YLuVAsO8 in I-4m2
functional: SevenNet-l3i5 (machine-learned potential)
arithmetic mean of the Voigt and Reuss shear moduli: 51.11 GPa
Young's modulus (Voigt–Reuss–Hill average): 135.4 GPa
c11: 223.3 GPa
c12: 47.97 GPa
c13: 86.68 GPa
c33: 291.7 GPa

Mn3FeAl6 in Amm2
functional: r²SCAN
remark: doubtful: it relaxed to a cell whose proportions differ from the given one's by over 8%
theoretical band-gap energy: 0.00 eV

InAl2PAs2 in I-4m2, -2% uniaxial strain along [110]
functional: PBEsol
remark: without LO-TO splitting
highest phonon wavenumber at q = 0 (without LO–TO splitting): 401 cm-1

HfAuLi2 in F-43m
functional: r²SCAN
mean atomic volume: 16.6 Å^3/atom

ordered LaGe0.5Si0.5 in Amm2
functional: r²SCAN
heat of formation: -0.85 eV per atom

ordered ZnSe0.125Te0.875 in P3m1, -3% (10-10) biaxial strain, out-of-plane dimension fixed
functional: PET-OMAD-S (machine-learned potential)
remark: without LO-TO splitting
highest phonon wavenumber at q = 0 (without LO–TO splitting): 238 cm-1

InGeSb2 in R-3m, using the InSnSb2 cell parameters
functional: HISS
remark: without LO-TO splitting
highest phonon wavenumber at q = 0 (without LO–TO splitting): 116 cm-1

BaSb in P-6m2
functional: PBEsol
remark: without LO-TO splitting
highest phonon wavenumber at q = 0 (without LO–TO splitting): 134 cm-1

Zr2NbTe2 in I4/mmm
functional: HSE06+D3(BJ)
heat of formation: -0.83 eV per atom

ScCuSe2 in R-3m
functional: HSE06
mean atomic volume: 25.3 Å^3/atom

EuMnCoP2 in I-4m2
functional: PBEsol
mean atomic volume: 14.5 Å^3/atom

IO2F in Cc, +3% (010) biaxial strain, out-of-plane dimension fixed
functional: DD-r2SCANH
theoretical band-gap energy: 4.58 eV

ZrRuTe in F-43m, +1.6% uniaxial strain parallel to [111]
functional: HSE06
theoretical band-gap energy: 1.81 eV

ScSbMn2O6 in R3
functional: r²SCAN
remark: not the ground state
net magnetic moment μ: 1.00 μ_B/atom

orthorhombic-II HfO2, -1% uniaxial strain parallel to [010]
functional: GLLB-SC
theoretical band-gap energy: 5.85 eV
measured: unstrained HfO2 (phase not stated): band gap = 5.8 eV (approximate value)

Si5CGe4 in I-4m2, under 12 GPa
functional: r²SCAN
mean atomic volume: 16.9 Å^3/atom